Computed values

At the HSE06 ΔSCF on r2SCAN geometries level, a metal with a share of the trapped electrons at an O vacancy holding one H (charge -1; with two electrons trapped on metals) in amorphous In-Ga-Zn oxide (In:Ga:Zn = 4:1:1) (remark: not checked against measurements; a learned potential made the glass; without the cell's charged background, about 0.2 eV higher per unit of positive charge; most sites may ionize in a larger cell; some sites aren't minima in HSE06; some sites include a lasting rearrangement of the glass; most sites are probably less stable than at charge +1) shows an In 3d binding energy minus its mean value in the defect-free film (averaged over 13 In sites) of -0.37 eV, a minimum In 3d core-level binding-energy shift over 13 In sites (relative to the In mean in the defect-free film) of -0.84 eV, a XPS binding-energy shift of In 3d from the indium average in the defect-free film (highest value among 13 sites where the probed atom is In) of 0.07 eV, a mean In 3d core-level binding-energy shift over the 3 sites bonded to 3 O (relative to the In mean in the defect-free film) of -0.23 eV, a mean In 3d core-level binding-energy shift over the 6 sites bonded to 4 O (relative to the In mean in the defect-free film) of -0.49 eV and a mean In 3d core-level binding-energy shift over the 3 sites bonded to 5 O (relative to the In mean in the defect-free film) of -0.25 eV.

According to LAK ΔSCF on r2SCAN geometries, an In atom (with a share of the trapped electrons; neighbours O at 2.04, 2.18 and 2.19 Å; nearest metal Zn at 2.56 Å; 1.87 Å from the defect) at an O vacancy (charge 0; the missing O was bonded to 2 In and 2 Zn; nearest metals Zn at 1.8 Å, In at 1.9 Å, Zn at 2.2 Å, In at 2.5 Å and In at 2.9 Å) in In-Ga-Zn oxide (amorphous, 2:1:2 metal atomic ratio) (remark: not checked against measurements; a learned potential made the glass; it may ionize in a larger cell) has an In 3d core-level binding energy shift relative to the In average in the defect-free film of -0.72 eV.

According to HSE06 ΔSCF on r2SCAN geometries, an In atom (neighbours O at 2.12, 2.15, 2.26 and 2.28 Å; H at 1.72 Å; nearest metal Zn at 3.24 Å; 1.72 Å from the defect) at interstitial H (charge -1; as H on metal; nearest metals In at 1.7 Å, Ga at 2.9 Å, In at 2.9 Å, Ga at 3.4 Å and Ga at 3.5 Å) in low-density amorphous InGaZnO4 (5.53 g/cm³) (remark: not checked against measurements; a learned potential made the glass; usually not the lowest form at this charge; includes a lasting rearrangement of the glass; without the cell's charged background, about 0.2 eV higher per unit of positive charge) has an In 3d core-level binding energy shift relative to the In average in the defect-free film of -0.30 eV.

According to LAK ΔSCF on r2SCAN geometries, an In atom (neighbours O at 2.13, 2.13, 2.13, 2.15 and 2.21 Å; nearest metal In at 3.16 Å; 2.47 Å from the defect) at an O vacancy (charge +2; the missing O was bonded to 3 In; nearest metals In at 2.5 Å, In at 2.9 Å, In at 3.2 Å, In at 3.6 Å and In at 3.8 Å) in non-crystalline In2O3 (remark: not checked against measurements; a learned potential made the glass; includes a lasting rearrangement of the glass; without the cell's charged background, about 0.2 eV higher per unit of positive charge) has an In 3d core-level binding energy shift relative to the In average in the defect-free film of 0.41 eV.

At the r2SCAN ΔSCF level, an In atom (neighbours O at 2.05, 2.07, 2.11 and 2.31 Å; H at 1.88 Å; nearest metal Ga at 3.12 Å; 1.88 Å from the defect) at an O vacancy holding one H (charge +1; as H on metal; the missing O was bonded to 4 In; nearest metals In at 2.0 Å, In at 2.3 Å, In at 2.5 Å, In at 2.7 Å and In at 3.6 Å) in In-Ga-Zn oxide (amorphous, 2:1:1 metal atomic ratio) (remark: not checked against measurements; a learned potential made the glass; without the cell's charged background, about 0.2 eV higher per unit of positive charge) shows an In 3d core-level binding energy shift relative to the In average in the defect-free film of 0.13 eV.

According to r2SCAN ΔSCF, an In atom (with a share of the trapped electrons; neighbours O at 2.10, 2.13, 2.19 and 2.21 Å; nearest metal Zn at 2.91 Å; 2.13 Å from the defect) at an O vacancy holding one H (charge -1; as H on metal; the missing O was bonded to 4 In; nearest metals In at 1.9 Å, In at 2.1 Å, In at 2.3 Å, In at 2.6 Å and Zn at 3.1 Å) in amorphous In-Zn oxide (In:Zn = 1:1) (remark: not checked against measurements; a learned potential made the glass; it may ionize in a larger cell; metals trap two of the electrons, and in HSE06 such forms are almost never as stable as charge +1; without the cell's charged background, about 0.2 eV higher per unit of positive charge) has an In 3d core-level binding energy shift relative to the In average in the defect-free film of -0.10 eV.

According to HSE06 ΔSCF on r2SCAN geometries, an In atom (neighbours O at 2.08, 2.11, 2.21, 2.22 and 2.32 Å; nearest metal Zn at 3.19 Å; 2.2 Å from the defect) at an O vacancy (charge +2; the missing O was bonded to 3 In; nearest metals In at 2.2 Å, In at 2.2 Å, In at 2.7 Å, In at 3.4 Å and In at 3.6 Å) in amorphous In-Ga-Zn oxide (In:Ga:Zn = 3:1:1) (remark: not checked against measurements; a learned potential made the glass; includes a lasting rearrangement of the glass; without the cell's charged background, about 0.2 eV higher per unit of positive charge) has an In 3d core-level binding energy shift relative to the In average in the defect-free film of 0.35 eV.

According to r2SCAN ΔSCF, an In atom (neighbours O at 2.14, 2.22, 2.27, 2.37 and 2.45 Å; H at 1.81 Å; nearest metal Zn at 3.09 Å; 1.81 Å from the defect) at an O vacancy holding one H (charge -1; as H on metal; the missing O was bonded to 2 In and 2 Zn; nearest metals Zn at 1.6 Å, In at 1.9 Å, Zn at 2.3 Å, In at 2.8 Å and Zn at 3.5 Å) in In-Ga-Zn oxide (amorphous, 1:1:2 metal atomic ratio) (remark: not checked against measurements; a learned potential made the glass; metals trap two of the electrons, and in HSE06 such forms are almost never as stable as charge +1; without the cell's charged background, about 0.2 eV higher per unit of positive charge) has an In 3d core-level binding energy shift relative to the In average in the defect-free film of 0.15 eV.

At the PBEsol ΔSCF on HSE06 geometries level, an In atom (bonded to 7 O at 2.20 to 2.40 Å; 4.6 Å into the amorphous In2O3 from the interface) in a stack of a-HfO2/a-In2O3 stack (remark: atoms' shifts narrowly missed their lab check; one small model of the interface) shows an In 3d binding energy shift relative to the average inside the amorphous In2O3 of -0.02 eV, an initial-state (IS) term of the In 3d core-level shift (CLS) with the mean line inside the amorphous In2O3 taken as zero of -0.03 eV and a ΔBE(In 3d) from final-state screening (vs. a-In2O3 interior average) of 0.01 eV.

According to HSE06 ΔSCF on r2SCAN geometries, an In atom (neighbours O at 2.10, 2.11, 2.12, 2.12 and 2.17 Å; nearest metal In at 3.03 Å) in In-Ga-Zn oxide (amorphous, 5:1:3 metal atomic ratio) (non-defective cell, melt-quench realization 2) (remark: not checked against measurements; a learned potential made the glass) has an In 3d core-level binding energy shift relative to the In average in the defect-free film of -0.05 eV.

According to r2SCAN ΔSCF on HSE06 geometries, an In atom (bonded to 6 O at 2.03 to 2.48 Å; 3.9 Å from the defect's centre; 3.6 Å into the amorphous InGa3Zn2O8 from the interface) at C on O's site with added H (charge +3; 0.7 Å into the amorphous InGa3Zn2O8 from the interface) in a stack of amorphous HfO2 on amorphous InGa3Zn2O8 (remark: atoms' shifts narrowly missed their lab check; one small model of the interface; includes a wider rearrangement of the stack; atoms move off their sites; a lower structure may be missing) has an In 3d core-level shift (CLS) referenced to the same atom in the defect-free cell of 0.56 eV.

According to HSE06 ΔSCF on r2SCAN geometries, an In atom (with a share of the trapped electrons; neighbours O at 2.11, 2.18, 2.21 and 2.28 Å; nearest metal In at 3.02 Å; 1.96 Å from the defect) at an O vacancy (charge 0; the missing O was bonded to 3 In and 1 Zn; nearest metals In at 2.0 Å, In at 2.0 Å, In at 2.7 Å, Zn at 2.7 Å and Zn at 2.9 Å) in amorphous In-Zn oxide (In:Zn = 1:3) (remark: not checked against measurements; a learned potential made the glass; it may ionize in a larger cell) has an In 3d core-level binding energy shift relative to the In average in the defect-free film of -0.44 eV.